Calculated properties

| Compound | Symmetry | System | Functional | Remark | Result | experiment |
|---|---|---|---|---|---|---|
| Cd4Ta2O9 | P-3c1 | - | r2SCAN meta-GGA | - | net magnetization 0.00 μB/atom | - |
| Ti3N2 | C2/m | neutral missing N atom | r2SCAN meta-GGA | - | total magnetic moment difference (cell with one vacancy minus perfect cell) 0.00 Bohr magnetons | - |
| CaTi2O4-type magnesium aluminate (1 3 1) surface | - | - | r2SCAN meta-GGA | - | E_surf 1.54 J/m² | MgAl2O4 (spinel, Fd-3m): mean surface energy = 1.8 J/m² (surface enthalpy, average over faces, derived indirectly, oxide melt solution calorimetry) |
| MgCd2S3 | Cmc21 | - | r2SCAN meta-GGA | - | compression modulus 60 GPa | - |
| samarium selenite (3 2 2) surface | P-1 | - | r2SCAN meta-GGA | - | E_surf 0.45 J/m² | - |
| Sc5O7 (3 1 -1) surface | C2/m | - | r2SCAN meta-GGA | - | WF 1.36 eV | - |
| ordered Cs0.5Na2.5Bi | Immm | - | r²SCAN+rVV10 | - | net magnetization 0.00 μB/atom | - |
| Ta2S | Pbcm | interstitial Cl | r2SCAN meta-GGA | with one S atom pushed out of its site, with the framework broken | Eb of one added Cl atom -1.92 eV | - |
| MgTi2O2(PO4)2 | P21/c | - | py-sc-fermi, on r²SCAN's energies with HSE06's band edges | - | EF − E_VBM (T = 300 K) 2.84 eV; log10 of the dissolved acceptor concentration in cm⁻³ 17.1 | - |
| Y3Zr2N4 | P-3m1 | - | r²SCAN+rVV10 | - | surface energy of the most stable facet and termination 1.32 J/m²; work function ϕ of the energetically favoured termination of the easiest-to-form crystal face 3.62 eV | - |
| YBiO3 | R3c | Na incorporated on the Y sublattice | the study of a defect (r²SCAN, against HSE06's band edges) | - | mid-gap defect formation energy in the most favourable chemical-potential limit -0.28 eV | - |
| MnCo3Ga2 | P4/nmm | - | r2SCAN meta-GGA | - | ρ_calc 8.86 g/cm3; decomposition energy (negative if stable) 0 meV atom⁻¹; E_coh 4.07 eV atom⁻¹; electronic density of states at the Fermi level N(EF) 0.41 per eV per atom | - |
| terbium tantalate | I41/a | - | r2SCAN meta-GGA | - | mean atomic volume 12.4 A^3/atom | - |
| In2MoO6 | P42/mnm | - | r²SCAN+U+rVV10 | - | shear modulus 73 GPa; Young modulus 194 GPa | - |
| calcium hexaboride | Pm-3m | face: (1 0 0), rich: B | r2SCAN meta-GGA | - | surface formation energy of the most stable termination of the (100) facet at the upper limit of the boron chemical potential 2.37 J/m²; work function Φ of the lowest-energy (100) surface termination at the B-rich limit 3.69 eV | - |
| NaHoTe2 | R-3m | (10-14) surface | r²SCAN+rVV10 | 4f levels left out | IP 5.07 eV | - |